Calculated properties

interstitial O near the interface of monoclinic ZrO2(001) on amorphous SiO2, 3.6 Å into the monoclinic ZrO2 from interface 1, bonded to 1 O + 3 Zr at charge +2, bonded to 3 Zr at charge -2 by HISS (remark: one site in one model; a metastable level in HSE06; includes a wider rearrangement of the stack; the defect moves or rebonds away from this site; its depth differs with its charge; the same calculation in HSE06 missed its lab check) → E(-1/-2) − E_v, m-ZrO2 1.13 eV